compound & theory & remark & result \\
\hline
formation of MoH(CH₂CHCHCH₂)₂(NH₂) from Mo(CH₂CHCHCH₂)₂ and NH₃ by gas-phase oxidative addition & PBE0-D3(BJ)//ωB97X-D3(BJ) & the same calculation in ωB97M-V missed its lab check on activation energies & enthalpy of activation at 298 K (singlet pathway, from separated reactants) 13.0 kJ/mol \\
the gas-phase abstraction NbH3Cp2 + CH3 → NbH2Cp2 + CH4 & PBE0-D3(BJ)//ωB97X-D3(BJ) & the same calculation in ωB97M-V missed its lab check on activation energies & Δ‡H at 298 K (doublet PES, referenced to separated reactants) -2.4 kJ/mol \\
the gas-phase ligand exchange SiHBr3 + BH3 → SiH2Br2 + BH2Br & PBE0-D3(BJ)//ωB97X-D3(BJ) & not checked against measurements & enthalpy of activation at 298 K (singlet pathway, from separated reactants) 25.0 kJ/mol \\
gas-phase reaction SiH(CH₃)₃ + CH₃SH → Si(CH₃)₃(SCH₃) + H₂ & PW6B95-D3(BJ)//ωB97X-D3(BJ) & the same calculation in ωB97M-V missed its lab check on activation energies & enthalpy of activation at 298 K (singlet pathway, from separated reactants) 176.0 kJ/mol \\
the gas-phase silylation RuF5 + SiHCl3 → Ru(SiCl3)F4 + HF & r²SCAN-D4//ωB97X-D3(BJ) & not checked against measurements; a far lower saddle may exist & quartet-path enthalpy barrier at 298 K measured from the separated reactants 49.9 kJ/mol \\
gas-phase protolytic ligand exchange between ZrCl₄ and CH₃CH(CH₃)OH forming Zr(CH₃CH(CH₃)O)Cl₃ and HCl & PW6B95-D3(BJ)//ωB97X-D3(BJ) & the same calculation in ωB97M-V missed its lab check on activation energies & enthalpy of activation at 298 K (singlet pathway, from separated reactants) -3.2 kJ/mol \\
abstraction reaction SiH₃N(CH₃)₂ + CF₃ → SiH₂N(CH₃)₂ + CHF₃ in the gas phase & PBE0-D3(BJ)//ωB97X-D3(BJ) & the same calculation in ωB97M-V missed its lab check on activation energies & Δ‡H at 298 K (doublet PES, referenced to separated reactants) -0.5 kJ/mol \\
gas-phase protolysis NbH3Cp2 + N2H4 → NbH3(NH2NH)Cp + CpH & r²SCAN-D4//ωB97X-D3(BJ) & the same calculation in ωB97M-V missed its lab check on activation energies & enthalpy of activation at 298 K (singlet pathway, from separated reactants) 99.6 kJ/mol \\